DFT results

* amorphous HfO2 between W(110) electrodes with 6.2 more O per nm², O atom (bonded to 1 Al at 1.82 Å, 1 Hf at 2.05 Å and 1 W at 2.12 Å; bonded to the added Al; 1.3 Å outside the electrode's outer plane) at Al on W's site (in the electrode's outer plane) in a stack: PBEsol ΔSCF on r2SCAN geometries (remark: atoms' shifts narrowly missed their lab check; one small model of the interface; the stack has a lower, rebuilt form) O 1s chemical shift relative to the same atom in the absence of the defect -0.26 eV, contribution of initial-state effects to the oxygen 1s XPS shift compared with the same atom without the defect -0.50 eV, screening part of the defect-induced O 1s core-level shift (same atom, with vs. without the defect) 0.24 eV
* rearranged form of amorphous InGaZnO4 with OH, recoil ejection of OH from the surface, kick along the outward normal to the group OH as a whole, which has 2 O-Zn bonds to the surface and whose O lies 0.61 Å below the highest atom, 1.16 nm² cell at 0 K, one trajectory after a recoil of 5.342 eV: r2SCAN molecular dynamics (remark: a learned potential made the glass) magnetisation integrated within the OH group's atomic spheres at t = 7.12 fs 0.00 μB, magnetisation integrated within the OH group's atomic spheres at t = 15.27 fs 0.00 μB, magnetisation integrated within the OH group's atomic spheres at t = 24.27 fs 0.00 μB, magnetisation integrated within the OH group's atomic spheres at t = 37.77 fs 0.46 μB, magnetisation integrated within the OH group's atomic spheres at t = 52.77 fs 0.56 μB, magnetisation integrated within the OH group's atomic spheres at t = 72.27 fs 0.60 μB
* isolated hydrogen adatom supported on monolayer hexagonal BN: transition-state theory on rev-vdW-DF2 (remark: the same calculation in r2SCAN+rVV10 missed its lab check on barriers; the prefactor is assumed, and may be tenfold off; only a scale, as the barrier is under 3 kT) hop frequency per pathway in the easiest direction at 250 °C 8.3e+11 s⁻¹, hop frequency per pathway in the easiest direction at 400 °C 1.9e+12 s⁻¹
* SiO$_{2}$(101) (α-cristobalite, 4.9 single silanols/nm²), band of the C-H stretch of CH bonded to two C and Ru (5 modes per cell) at the reacting site before the step O-Ru(C5H5)(CO)2* + H2O → O-Ru(OH)(CO)2* + CpH (earlier: RuCpEt(CO)2 binds at O-H and loses Et as C2H6), simulation cell of 1.6 nm²: r2SCAN+rVV10 (remark: such values missed their lab check in r2SCAN+rVV10) intensity-weighted mean harmonic frequency 3241 1/cm, ν$_{anh}$ (Morse estimate) 3118 1/cm, harmonic wavenumber ν̃ of the deuterated analogue (D instead of H) 2409 1/cm
* SnO$_{2}$ in the amorphous state, one H2 molecule: transition-state theory on r2SCAN on r2SCAN+rVV10 geometries (remark: not checked against measurements; a learned potential made the glass; for the intact gas, which may also react with the glass; uncertain by an order of magnitude or more; a real film may be far more permeable; in some cells a lower path may be missing) median log10 gas permeability over 5 cells (mol·m⁻¹·s⁻¹·Pa⁻¹, dilute limit, 25 °C) -51.5, median log10 gas permeability over 5 cells (mol·m⁻¹·s⁻¹·Pa⁻¹, dilute limit, 200 °C) -37.6, median log10 gas permeability over 5 cells (mol·m⁻¹·s⁻¹·Pa⁻¹, dilute limit, 400 °C) -30.6
* single Mn adatom on monolayer WS$_{2}$: rev-vdW-DF2 (remark: the same calculation in r2SCAN+rVV10 missed its lab check on barriers; assumes that the spin changes freely along the path; functionals disagree on its spin) adatom migration barrier for hopping in the most favorable direction 0.286 eV
* amorphous In-Ga-Zn-O (In:Ga:Zn = 1:2:1), O atom (bonded to 1 In and 2 Ga; 3.59 Å from the defect) at an O vacancy (charge 0; the missing O was bonded to 1 In, 1 Ga and 1 Zn; nearest metals Ga at 1.7 Å, Zn at 1.7 Å, In at 2.9 Å, Ga at 3.1 Å and Ga at 3.2 Å): LAK on r2SCAN geometries (remark: such values missed their lab check; a learned potential made the glass; includes a lasting rearrangement of the glass) oxygen-17 quadrupolar coupling C_Q 4.25 MHz
* the reaction AlH(iPr-amd)* → AlH* + iPr-amd* on Co(0001), iPr-amd: N,N'-diisopropylacetamidinate: RPBE//rev-vdW-DF2 forward activation barrier from the adsorbed reactant 0.65 eV
* (Mg, Zr) co-doped layered hexagonal Al$_{0.75}$Sc$_{0.25}$N with 8.33% Mg and 8.33% Zr on the cation sites, layers held flat, zero stress, one Al$_{28}$Sc$_{12}$Zr$_{4}$Mg$_{4}$N$_{48}$ special quasirandom structure (SQS): GGA-PBEsol (remark: not checked against measurements) a-axis lattice parameter 3.462 Å, c-axis length 4.321 Å
* sinoite (disilicon dinitride oxide), (B$_{Si}$ + N$_{O}$) complex, charge 0, spin 1, about C1 symmetry, nucleus: Si with 4 N at 1.70 to 1.80 Å, 1.8 Å from the atom with the most spin: HSE (remark: the isotropic part lacks core polarization) A$_{iso}$(²⁹Si) 21.6 MHz, ²⁹Si dipolar hyperfine coupling T (A∥ = a$_{iso}$ + 2T) -0.47 MHz
* a free-standing (001) film of 6 cation layers cut from tetragonal (P42/nmc) HfO2, indexed on a 3.6 × 3.6 × 5.2 Å cell, bare: r2SCAN+rVV10 (remark: not checked against measurements; it may have no barrier to the lower form; only metastable) specific surface energy (mean of both faces) 1.77 J/m2, energy with respect to the bulk monoclinic (P21/c) phase 597.1 meV per cation, ΔE above the lowest-energy configuration found for the same film 50 meV per cation, abs(E$_{vac}$(top face) − E$_{vac}$(bottom face)) 0.00 eV
* a-Ga-Zn-O (cation ratio Ga:Zn = 1:2), O atom (bonded to 2 Ga and 1 Zn at 1.84 to 1.95 Å) (the higher in coupling of 2 such), pristine, quenched model 4: LAK on r2SCAN geometries (remark: such values missed their lab check; a learned potential made the glass) oxygen-17 quadrupolar coupling C_Q 5.84 MHz